Computed values

RPBE on r²SCAN+rVV10 geometries predicts that a shorted capacitor of polar (Pca21) HfO2 (001) between Co-ended CoSi2(001) electrodes (8 cation planes thick, fluorite-type CoSi2 strained to fit the film, abrupt single-domain model, polarization counted from cubic fluorite) (remark: the same calculation in HSE06 missed its lab check; the electrode is strained by up to 5.6%) has an electron barrier (interface that the polarization points away from) of 1.83 eV, an electron barrier (interface that the polarization points toward) of 2.98 eV, a hole barrier (interface that the polarization points away from) of 2.81 eV and a hole barrier (interface that the polarization points toward) of 1.66 eV. HSE06 on r²SCAN+rVV10 geometries gives the 180° domain wall on (010) in polar orthorhombic (Pca21) ZrO2 (with the tetragonal pattern reversed and the polar layers in register, which is locally Pbca, at +1% biaxial strain across the polar axis) (remark: not checked against measurements) a calculated band gap (of a single domain, on the supercell's k-mesh) of 5.53 eV, a calculated band gap (with the walls, on the supercell's k-mesh) of 5.42 eV, a valence band edge relative to a single domain's of -0.01 eV and a conduction band edge relative to a single domain's of -0.11 eV. PW6B95-D3(BJ)//ωB97X-D3(BJ) predicts that the gas-phase abstraction SiH(N(CH3)2)3 + H → Si(N(CH3)2)3 + H2 has a reaction enthalpy at 298 K of -44.1 kJ/mol. ωB97M-V//ωB97X-D3(BJ) predicts that the gas-phase dissociation Ru(chd)(CO)3⁺ → Ru(chd)(CO)2⁺ + CO (chd: 1,3-cyclohexadiene) (remark: not checked against measurements; far from the other functionals) has a dissociation energy at 0 K of 0.96 eV. HSE06 on r²SCAN+rVV10 geometries gives polar orthorhombic (Pca21) ZrO2 with Ge on 3.12% of the cation sites and uncompensated vacancies on 3.12% of the O sites (stress-free, one quasi-random Zr31GeO62 cell) (remark: not checked against measurements) a calculated band gap (counting any defect levels) of 2.64 eV. HSE06 ΔSCF on r²SCAN+rVV10 geometries gives an O atom (in C2H3O2; bonded to C, and to 2 Hf of the surface) of reacted acetic acid (split into C2H3O2 (on Hf) and H (on N)) on amine-functionalized monoclinic HfO2(001) bearing 3.8 bridging NH2 and 3.8 bridging OH groups per square nanometer (surface concentration Γ = 0.95 nm⁻²) (remark: its lab check passed, but had no case like this; the surface is metastable, as it has a lower form; other products may be lower) a core-level O 1s binding energy (from the vacuum level of the adsorbate-free surface, calibrated to one measured line) of 536.42 eV and a core-level O 1s binding-energy shift (relative to the substrate's own line) of 1.72 eV. harmonic transition-state theory on rev-vdW-DF2 predicts that the surface reaction NH_ads → H_ads + N_ads on the Si termination of IrSi(011) (cell parameters b < a < c) (remark: this method missed its lab check on barriers) has a log10 of the forward rate constant in s⁻¹ (200 °C) of -1.3, a log10 of the forward rate constant in s⁻¹ (300 °C) of 1.2, a log10 of the forward rate constant in s⁻¹ (400 °C) of 3.0 and a log10 of the backward rate constant in s⁻¹ (300 °C, per site at unit coverages) of 6.3. transition-state theory with Eckart tunneling on r²SCAN-D4//ωB97X-D3(BJ) gives Cl + Al(CH3)2Cl → HCl + Al(CH2)(CH3)Cl (abstraction, gas phase) (remark: in ωB97M-V at 300 °C it's limited by collisions, so only an upper bound; overstated, as the saddle lies below the reactants; the pair may be trapped as a complex) a log10 of the rate constant in cm³ molecule⁻¹ s⁻¹ (100 °C, high-pressure limit) of -9.4, a log10 of the rate constant in cm³ molecule⁻¹ s⁻¹ (200 °C, high-pressure limit) of -9.3, a log10 of the rate constant in cm³ molecule⁻¹ s⁻¹ (300 °C, high-pressure limit) of -9.3 and a log10 of the rate constant in cm³ molecule⁻¹ s⁻¹ (400 °C, high-pressure limit) of -9.2. B2GP-PLYP-D3(BJ)//ωB97X-D3(BJ) predicts that the electron-attachment-induced cleavage of vapor-phase MoHCl2 into neutral MoHCl and the atomic chlorine anion (remark: not checked against measurements) has a thermochemical threshold energy at 0 K of 0.46 eV. transition-state theory on r²SCAN+rVV10 gives the etch step PF3(g) → F (on 1 Si) + PF2 (on 1 Si) (PF3 breaking its P-F bond) on bare p(2×2)-reconstructed Si(100) surface (buckled dimers) (lateral cell size: 1.18 nm²) (remark: not checked against measurements; a higher saddle may lie on the way) a log10 of the rate of crossing the barrier in s⁻¹ (from the gas at 1 Torr, per free site, 250 °C) of 4.1, a log10 of the rate of crossing the barrier in s⁻¹ (from the gas at 1 Torr, per free site, 600 °C) of 3.3, a log10 of the rate constant of crossing the barrier in s⁻¹ (from the adsorbed state, 25 °C) of 2.3, a log10 of the rate constant of crossing the barrier in s⁻¹ (from the adsorbed state, 250 °C) of 7.0 and a log10 of the rate constant of crossing the barrier in s⁻¹ (from the adsorbed state, 600 °C) of 9.5. r²SCAN+rVV10 gives the reaction H2 → H* + H* on bare WC(0001), ending in W (0.88 nm² periodic slab model) a H-H distance at the transition state (a bond that the reaction breaks) of 1.17 Å, a lower bound on the transition state's imaginary frequency of 940 cm-1 and a zero-point correction to the transition-state energy (relative to the separated reactants) of 0.02 eV. transition-state theory on rev-vdW-DF2//r²SCAN+rVV10 predicts that (tert-butylimido)tris(dimethylamido)tantalum adsorbed on a full inhibitor layer of aniline (bound by aniline → C6H6N* + ½ H2; 1.9 per nm²) on bare Ru(0001) (1.57 nm² cell) (remark: not checked against measurements; with estimated vibrations) has a Arrhenius activation energy of molecular desorption (250 °C) of 0.83 eV, a log10 of the rate constant of molecular desorption in s⁻¹ (150 °C) of 9.8, a log10 of the rate constant of molecular desorption in s⁻¹ (250 °C) of 11.8 and a log10 of the rate constant of molecular desorption in s⁻¹ (350 °C) of 13.0. DFT (PBEsol) gives Ca-Ta co-doped wurtzite GaN with 8.33% Ca and 4.17% Ta on the cation sites (zero pressure, one Ga42Ca4Ta2N48 SQS) (remark: not checked against measurements) an electromechanical coupling kt² of 2.9 %. ωB97M-V//PBE0-D3(BJ) predicts that the gas-phase reaction SiH3Cl → SiH3 + Cl (remark: not checked against measurements) has a reaction enthalpy at 298 K of 460.5 kJ/mol. ωB97X-D3(BJ) gives gaseous RhCp(C2H4)2⁺ (doublet, cation of: (cyclopentadienyl)bis(ethylene)rhodium) a shortest Rh-C distance (center to ligand) of 2.175 Å, a longest Rh-C distance (center to ligand) of 2.270 Å, a C2H4-Rh-C2H4 angle of 96 degrees, a smallest C2H4-Rh-Cp angle of 130 degrees and a largest C2H4-Rh-Cp angle of 131 degrees. CCSD(T) with measured sublimation enthalpies gives the reaction Rh(EtCp)(chd)(g) + 13 (CH3)2NNH2(g) → Rh(s) + 13 CH3NCH2(g) + 13 HCN(g) + 43/2 H2(g) (chd: 1,3-cyclohexadiene) a reaction enthalpy at 298 K of 15.50 eV. rev-vdW-DF2 predicts that the reaction SiCl2I* → SiCl2* + I* on Si-terminated ZrSi2(021) (axes c < a < b) has a Si-I distance in the transition state (breaking bond) of 3.17 Å, a magnitude of the transition state's imaginary frequency (rigid slab) of 29 cm-1, a net Bader charge on the adsorbate in the transition state of -0.69 e and a zero-point correction to the forward barrier of -0.02 eV. HSE06 + Boltzmann transport with a constant relaxation time gives Hf2Au (I4/mmm) (structure optimized with r2SCAN) (remark: the same calculation in r2SCAN missed its lab check on Hall coefficients for a constant mean free path) an ordinary weak-field Hall coefficient at 295 K (negative if electron-like) (field along a) of 8.83 ×10⁻¹⁰ m³/C, an ordinary weak-field Hall coefficient at 295 K (negative if electron-like) (field along c) of 1.40 ×10⁻¹⁰ m³/C and an ordinary weak-field Hall coefficient at 295 K (negative if electron-like) (averaged over directions) of 6.35 ×10⁻¹⁰ m³/C. r²SCAN+rVV10//rev-vdW-DF2 gives the reaction SiCl2F2* → SiClF2* + Cl* on Si-terminated NiSi2(111) (remark: the same calculation in rev-vdW-DF2 missed its lab check) an activation barrier from the adsorbed reactant of 0.74 eV and an energy of the transition state relative to the gas-phase reactant of 0.40 eV. r²SCAN with semicore states gives a Ga atom (bonded to 4 O at 1.83 to 1.87 Å) (the highest in coupling of 3 such) in am-Ga2O3 (no defects, quench #1) (remark: such values missed their lab check; a learned potential made the glass) a quadrupole coupling C_Q of ⁷¹Ga of -14.3 MHz. r²SCAN+rVV10 gives the removal of one surface atom as AlCl3(g) on NiAl(110) slab, initially bare, with Cl surface coverage of 13.0 atoms per square nanometre (in-plane supercell area: 0.92 nm2) (remark: not checked against measurements; a rebuilt layer, which a real surface needn't reach; an upper bound; r2SCAN+rVV10's magnetism here may be an artefact) a removal energy (at the easiest site found, with any ligands taken from the surface) of 1.28 eV. ωB97M-V//ωB97X-D3(BJ) predicts that the gas-phase dissociation IrMeCl3⁻ → IrCl3⁻ + CH3 (remark: not checked against measurements; a ground state's spin is unsure) has a dissociation energy at 0 K of 2.17 eV. optB88-vdW//r²SCAN+rVV10 gives the reaction O-H* + Ru(tmm)(CO)3 → O-Ru(CO)3(tmm·H)* (Ru(tmm)(CO)3 = tricarbonyl(trimethylenemethane)ruthenium) at a full inhibitor layer of trimethoxy(propyl)silane (bound by Si(nPr)(OMe)3 + H* → SiC5H13O2* + CH4O; 2.0 per nm²), less one molecule per cell, on amorphous WO3 with 4.1 OH/nm² (model of the native oxide on W) (1.46 nm² periodic slab model) (remark: not checked against measurements; one patch of a glass that a learned potential made) a reaction energy (from the separated reactants to the adsorbed products) of -0.77 eV. r²SCAN+rVV10 gives antipolar Pbca-ZrO2 with 6.25% of the host cations replaced by scandium and 1.56% of the oxygen sites left vacant to compensate (film constrained in plane to the (001) net of the polar phase, biaxially strained by -3%, own lowest-energy orientation, alloy modeled by one Zr30Sc2O63 SQS) (remark: not checked against measurements) a shortest edge of the pseudocubic cell of 4.908 Å, a middle edge of the pseudocubic cell of 5.102 Å and a longest edge of the pseudocubic cell of 5.302 Å.